crystal	case	method	remark	TS energy relative to separated reactants [eV]	Ea from the adsorbed state [eV]	energy change of reaction from isolated reactants to adsorbed products [eV]	reaction energy to the fully separated products, referenced to the separated reactants [eV]
a-HfO2 slab with 6.7 surface OH per nm²	reaction [C4H9S]* + Hf(MeCp)2Me2 → Me* + [C4H9S]Hf(MeCp)2Me (Hf(MeCp)2Me2 = dimethylbis(methylcyclopentadienyl)hafnium) at a full inhibitor layer of butanethiol (bound by BuSH + OH* → C4H9S* + H2O; 3.3 per nm²), less one molecule per cell,, 1.19 nm² cell	rev-vdW-DF2//r²SCAN+rVV10	not checked against measurements; one patch of a glass that a learned potential made	0.59	1.41	0.59	1.41